Calculated properties

Q: What does LDA give for CdZn₆O₇ (#44) (+2.4% isotropic strain within the (010) plane)?
A: The computed smallest direct gap is 0.226 eV.

Q: What does r²SCAN give for ScAlBN3 (P3m1) (remark: doubtful)?
A: The hole mass (harmonic mean over directions) is 0.690 m_e.

Task: estimate the PBE+U result for Gd₁₂Fe₆Sn (#204).
Answer: net moment 4.23 μB per atom

Task: estimate the PET-OMat-S (machine-learned potential) result for InGaNSb (#160).
Answer: shear modulus (Hill average) 21.12 GPa, Young's modulus (Hill average) 56.68 GPa, elastic constant C11 89.08 GPa, elastic constant C12 49.56 GPa, elastic constant C13 37.45 GPa and elastic constant C33 110.4 GPa

Q: What does r²SCAN give for Rh (#194) (remark: without LO-TO splitting)?
A: The top optical phonon is 245 cm⁻¹.

Q: What does PET-MAD-S 1.6 (machine-learned potential) give for BaCu (#194) (+3.6% (112̄0) biaxial strain, out-of-plane dimension fixed)?
A: The energy relative to the unstrained cell is 11.08 meV/atom and the mean in-plane stress, positive in tension is 1.269 GPa.

Q: What does MACE-MPA-0 (machine-learned potential) give for In₃PAsSb (#44)?
A: The energy of formation is -0.18 eV per atom.

Task: estimate the PBEsol result for MgZnSi₂O₆ (#8) (uniaxially strained by -1% along [010]).
Answer: mean electron mass 0.38 electron masses

Q: What does MACE-MPA-0 (machine-learned potential) give for Na2LiOs2O6 (R-3) (remark: doubtful: it relaxed to a cell whose proportions differ from the given one's by over 8%)?
A: The lowest optical phonon at the zone centre (negative if imaginary) is -44.09 cm⁻¹.

Q: What does LDA give for Hf₃Zr₄N₇ (#12) (+3% isotropic strain within the (100) plane)?
A: The volume is 11.8 Å³ per atom.

Task: estimate the SevenNet-0+D3(BJ) (machine-learned potential) result for HfZr₃S₂Se₆ (#6) (uniaxially strained by -3% along [010]).
Answer: energy relative to the unstrained cell 5.903 meV/atom and uniaxial stress, positive in tension -2.700 GPa

Q: What does PET-OMAD-S (machine-learned potential) give for a two-dimensional (2D) nanosheet of HgSiCSe (strained +3% along both in-plane axes)?
A: The energy relative to the unstrained cell is 18.78 meV/atom and the mean in-plane stress, positive in tension is 2.938 N/m.

Task: estimate the r²SCAN result for In₂SeS (#31) (+0.8% isotropic strain within the (001) plane).
Answer: lattice constant a 4.083 Å, lattice constant b 4.848 Å, lattice constant c 10.81 Å, density 5.285 g/cm³, mean distance to the nearest neighbour 2.568 Å and shortest distance from Se to its first shell of neighbours 2.641 Å

Task: estimate the PBEsol result for TlGaSeTe (#99).
Answer: volume 25.1 Å³ per atom

Q: What does PET-MAD-S 1.6 (machine-learned potential) give for LiSbSe2 (R-3m) (remark: without LO-TO splitting)?
A: The top optical phonon is 245 cm⁻¹.

Q: What does vdW-DF-cx give for TiTaGe2Si2 (C2)?
A: The energy of formation is -0.44 eV per atom.